- HfO₂ in the tetragonal P42/nmc structure with Ca replacing 3.12% of the cations, charge-balanced by vacancies on 1.56% of the O sites, clamped to the polar phase's (001) plane at -1% biaxial strain, in its own lowest orientation, one quasi-random Hf31CaO63 cell: DFT-PBEsol (remark: not checked against measurements) shortest edge of the pseudocubic cell 4.971 Å, middle edge of the pseudocubic cell 5.077 Å, longest edge of the pseudocubic cell 5.180 Å
- gadolinium and tantalum co-doped tetragonal-phase HfO₂ (P42/nmc), at 3.12% and 3.12% of cation sites, respectively, stress-free, one quasi-random Hf30GdTaO64 cell: DFT-r2SCAN (remark: not checked against measurements; the tetragonal cell has distorted in this method) shortest edge of the pseudocubic cell 5.074 Å, middle edge of the pseudocubic cell 5.082 Å, longest edge of the pseudocubic cell 5.217 Å
- Hf₀.₅Zr₀.₅O₂ in the tetragonal P42/nmc structure with Ga replacing 6.25% of the cations, charge-balanced by vacancies on 1.56% of the O sites, clamped to the polar phase's (111) plane at +3% biaxial strain, in its own lowest orientation, one quasi-random Hf15Zr15Ga2O63 cell: DFT-r2SCAN (remark: not checked against measurements; the tetragonal cell is distorted, and is tetragonal only on average) shortest edge of the pseudocubic cell 5.105 Å, middle edge of the pseudocubic cell 5.123 Å, longest edge of the pseudocubic cell 5.266 Å
- tetragonal (P42/nmc) HfO2 with Ga on 12.5% of the cation sites and Nb on 12.5% of the cation sites, stress-free, one quasi-random Hf24Ga4Nb4O64 cell: DFT-r2SCAN (remark: not checked against measurements; the tetragonal cell is distorted, and is tetragonal only on average) shortest edge of the pseudocubic cell 5.012 Å, middle edge of the pseudocubic cell 5.029 Å, longest edge of the pseudocubic cell 5.307 Å